DFT results

Formula, System, Functional, Remark, Energy relative to the P31c phase [meV/atom]
phenacite-type germanium nitride, initialized in the P63/m phase, PET-MAD-S 1.6+D3(BJ) (machine-learned potential), -, 0.20
spinel silicon nitride, -, SCAN, doubtful: it includes the strain energy of another functional's geometry, 157.3